Simulation summary

1. Magnéli phase V5O9: r2SCAN+U mean phonon frequency 377 cm-1, Debye temperature of the mean phonon frequency 724 K, widest phonon gap 18 cm-1, zero point energy 70.2 meV/atom, isochoric specific heat at 298 K 0.659 J/(g K)